Formula & Symmetry & Functional & Result \\
\hline
tetragonal AuFeCa$_2$N & P4/mmm & DFT-r2SCAN & C$_{abs}$/V of a small sphere in water (400–700 nm) 24 μm²/μm³; C$_{abs}$/V of a small sphere in water (700–1350 nm) 9.0 μm²/μm³ \\
SrSbAsO6 & P312 & DFT-r2SCAN & bulk modulus K 113 GPa \\
tetragonal Zn$_9$Cu$_4$Sr & I4/mcm & DFT-r2SCAN & mean Bader effective charge Q$_B$ of Sr 1.42 e; mean Bader effective charge Q$_B$ of Cu -0.31 e; mean Bader effective charge Q$_B$ of Zn -0.02 e \\
orthorhombic Ag$_3$NaF$_6$ & Amm2 & DFT-r2SCAN & electron effective mass m* 7.40 m_0 \\
hexagonal InZnTi$_4$O$_2$ & P$\bar{6}$m2 & DFT-r2SCAN & Ti 3d projected DOS at the Fermi level (states/eV per Ti atom) 1.10; Zn 3d projected DOS at the Fermi level (states/eV per Zn atom) 0.035; In 5s projected DOS at the Fermi level (states/eV per In atom) 0.014; In 5p projected DOS at the Fermi level (states/eV per In atom) 0.14; O 2p projected DOS at the Fermi level (states/eV per O atom) 0.11 \\
tetragonal RhTiSc & P4/nmm & DFT-r2SCAN & reflectivity for light of wavelength 450 nm 46 %; reflectivity for light of wavelength 550 nm 58 %; reflectivity for light of wavelength 633 nm 61 %; reflectivity for light of wavelength 650 nm 60 % \\
monoclinic Zn$_2$IrMg$_2$ & C2/c & DFT-r2SCAN & imaginary dielectric function ε$_2$ (interband only) at 3 eV 14; imaginary dielectric function ε$_2$ (interband only) at 5 eV 6.5 \\
orthorhombic InTa$_7$ & Cmmm & DFT-r2SCAN & Drude plasma frequency 4.22 eV; root-mean-square Fermi velocity 4.22 ×10⁵ m/s; product of electrical resistivity ρ and carrier mean free path λ 12.2 ×10⁻¹⁶ Ω m²; minimum plasma frequency 3.44 eV; maximum plasma frequency 5.42 eV; ρλ product along the best axis 7.70 ×10⁻¹⁶ Ω m² \\
Nb6WSn & Pm-3 & DFT-r2SCAN & shear modulus μ 82.8 GPa; Young modulus 217 GPa; Poisson's ratio ν 0.31; mass density 9.84 g/cm^3; bulk modulus of elasticity 189 GPa; universal anisotropy 0.27 \\
tetragonal SnSrK$_2$Te$_4$ & I$\bar{4}$2m & r2SCAN+rVV10 & formation energy from the elements -1.11 eV per atom \\
orthorhombic Pt$_4$Y$_3$Si$_4$ & Immm & DFT-r2SCAN & imaginary dielectric function ε$_2$ (interband only) at 0.5 eV 70; imaginary dielectric function ε$_2$ (interband only) at 0.75 eV 48; imaginary dielectric function ε$_2$ (interband only) at 1 eV 26; imaginary dielectric function ε$_2$ (interband only) at 1.25 eV 15; imaginary dielectric function ε$_2$ (interband only) at 1.5 eV 13; imaginary dielectric function ε$_2$ (interband only) at 2 eV 10 \\
rhombohedral NiTl$_3$K$_3$Br$_8$ & R$\bar{3}$m & r2SCAN+U+rVV10 & formation energy from the elements -1.25 eV per atom \\
Ba2Rh5Sb4 & Fmmm & DFT-r2SCAN & Sb 5p PDOS per atom integrated over occupied states 3.5; barycentre of the filled part of the Sb 5p band referenced to the Fermi energy -3.89 eV \\
Ta2WO6 & P42/mnm & r2SCAN+U & minimum Ta–O interatomic distance 1.98 angstrom; minimum W–O interatomic distance 2.14 angstrom \\
M-type GdTaO4 & C2/c & r2SCAN shifted to the HSE06 gap & long-wavelength index of refraction 2.06; high-frequency relative permittivity 4.25; refractive index at a wavelength of 589 nm 2.10; birefringence Δn at long wavelengths 0.084; refractive-index anisotropy at 589 nm 0.091; Abbe value 42 \\
trigonal FeWP$_8$ & P$\bar{3}$1c & DFT-r2SCAN & L* value 73; a* value 2; color parameter b* -2; colour coordinate C* (CIELAB) 2 \\